| Crystal | Space group | Case | experiment | Theory | Remark | Result |
|---|---|---|---|---|---|---|
| orthorhombic Ta3Nb2Bi | Cmmm | - | - | SevenNet-l3i5 (machine-learned potential) | doubtful: it relaxed to a cell whose proportions differ from the given one's by over 8% | Hill shear modulus 16.80 GPa; modulus of elasticity (Hill average) 48.81 GPa; highest zone-center phonon frequency of the computed cell 164.5 cm⁻¹; Nb5Bi–Ta5Bi mixing energy (Cmmm endmembers as reference) 21.72 meV per atom; Poisson's ratio from the Hill-averaged bulk and shear moduli 0.453; longitudinal sound velocity v_l (polycrystalline) 3.802 km s⁻¹ |
| orthorhombic ordered In0.6Al0.4P0.6As0.4 | Imm2 | (001) plane strained biaxially by -2% | - | r²SCAN | without LO-TO splitting | ω_max(Γ) 431 cm⁻¹ |
| CsKH2I4 | I422 | at 0.5 GPa | - | r²SCAN | without LO-TO splitting | ω_max(Γ) 780 cm⁻¹ |
| monoclinic HfSn2PtS8 | C2/m | (100) plane strained biaxially by +3% | - | PET-OMAD-S (machine-learned potential) | - | lowest zone-center optical phonon frequency (negative if imaginary) 18.34 cm⁻¹ |
| NiPtF6 | R-3 | +1.5% biaxial strain in the (10-10) plane | - | HSE | - | maximum spin magnetic moment on a single atom 1.806 μB; strain energy per atom 1.599 meV per atom; direction-averaged in-plane stress σ_ip (positive for tension) 1.349 GPa |
| hexagonal W2GaC | P63/mmc | at 4.5 gigapascals | - | HSE | - | average volume per atom 13 Å^3/atom |
| MgIr2In | Fm-3m | - | - | HSE | - | calculated bandgap energy 0.0 eV |
| hexagonal Zr6RuAlC4 | P-6m2 | - | - | PET-MAD-S 1.6 (machine-learned potential) | - | lowest zone-center optical phonon frequency (negative if imaginary) 47.96 cm⁻¹ |
| GeSiC | Cm | - | - | r2SCAN+SOC | - | electronic density of states near the Fermi level (within about 0.2 eV) 0.091 states/eV per atom |
| tetragonal CaY2Ag2Au | I4mm | - | - | MS-B86bl | - | ΔH_f -0.5 eV/atom |
| monoclinic HgTlGaSnBr4 | Cm | - | - | HSEsol | - | calculated bandgap energy 1.8 eV |
| monoclinic Tl2PbI3Cl | Cm | - | - | MVS | - | conduction-band effective mass 0.60 m0 |
| monoclinic ordered Ag2Si0.5Ge0.5Te3 | Cm | - | - | MACE-MPA-0 (machine-learned potential) | - | bulk modulus B_0 33 GPa |
| rhombohedral ordered Mg0.5Hg0.5S | R-3m | - | - | GGA-PBEsol | - | average volume per atom 24 Å^3/atom |
| orthorhombic OsNO2F6 | Cmmm | at 6 gigapascals | - | rVV10 | - | total magnetic moment per atom 0.3 μB/atom |
| Pd4Cu2InSn | Cmmm | - | - | WC | - | electronic density of states near the Fermi level (within about 0.4 eV) 0.327 states/eV per atom |
| hexagonal MoRuP | P-62m | - | - | vdW-DF | - | average volume per atom 14 Å^3/atom |
| NaLi2BiBr6 | R3 | - | - | GGA-PBEsol | - | conduction-band effective mass 0.84 m0 |
| Mg2SiO4 | Cmc21 | -1.2% biaxial strain in the (001) plane | unstrained Mg2SiO4 (forsterite, Pnma): band gap = 8.4 eV (single crystal) | HSE12 | - | calculated smallest valence-to-conduction band gap at the same k-point 7.484 eV |
| rhombohedral ScMnFe3Co | R3m | - | - | LDA | - | electronic density of states near the Fermi level (within about 0.4 eV) 1.089 states/eV per atom; spin polarization near E_F -1.27 %; maximum spin magnetic moment on a single atom 3.324 μB |
| CuNiP | F-43m | - | - | GGA-PBEsol | - | electronic density of states near the Fermi level (within about 0.2 eV) 0.560 states/eV per atom; mean carrier speed at the Fermi energy 6.582 10⁵ m/s; Hill shear modulus 61.48 GPa; modulus of elasticity (Hill average) 164.8 GPa; stiffness matrix element C11 239.6 GPa; stiffness matrix element C12 138.1 GPa |
| tetragonal Ta3CrMo2 | P4/mmm | - | - | HSE | - | electronic density of states near the Fermi level (within about 0.2 eV) 0.704 states/eV per atom |
| orthorhombic CoGe2 | Pnnm | - | - | PBEsol+DMFT | - | largest long-lived d-shell local moment in the paramagnetic state 0.182 μB; largest unscreened (instantaneous) d-shell local moment 1.367 μB; m*/m_band 1.272 |
| orthorhombic Y2Mn3NiGe4 | C222 | - | - | r²SCAN | doubtful: the cell isn't fully relaxed | ΔH_f -0.6 eV/atom |
| monoclinic Li2CdSnTe3Se | Cm | - | - | GGA-PBEsol | - | bulk modulus B_0 29 GPa |
| hexagonal Zr3CN2 | P-62m | - | - | GGA-PBEsol | - | bulk modulus B_0 226 GPa |
| TaMnTe4 | P2/m | - | - | HSE | doubtful: it includes the strain energy of another functional's geometry | ΔH_f -0.4 eV/atom |
| tetragonal HfTa2WO10 | P4mm | - | - | mBEEF | doubtful | hole effective mass (harmonic mean over directions) 0.576 m0 |
| monoclinic ordered Si1.5Ge0.5C3 | Cm | (100) plane strained biaxially by -0.75% | - | HSE | - | average volume per atom 10 Å^3/atom |
| antifluorite Na2Se | Fm-3m | - | - | GGA-PBEsol | - | calculated bandgap energy 2.0 eV |
| In2Ga2S3Se | Cm | - | - | SevenNet-0+D3(BJ) (machine-learned potential) | - | Hill shear modulus 13.63 GPa; modulus of elasticity (Hill average) 35.86 GPa; Poisson's ratio from the Hill-averaged bulk and shear moduli 0.315 |
| trigonal Ni3Ga2Al | P-3m1 | - | - | r²SCAN | - | basal-plane resistivity due to electron-phonon scattering at room temperature 8.475 μΩ-cm; 300 K lattice-scattering resistivity along c 8.747 μΩ-cm; λ_e-ph 0.392; electron mean free path at room temperature 11.63 nm |